At the r2SCAN meta-GGA level, Ca3Cu2Si3 [Cmcm] shows an interband ε$_2$ at 0.5 eV of 22, an interband ε$_2$ at 0.75 eV of 17, an interband ε$_2$ at 1 eV of 18, an interband ε$_2$ at 1.25 eV of 16, an interband ε$_2$ at 1.5 eV of 13 and an interband ε$_2$ at 2 eV of 17.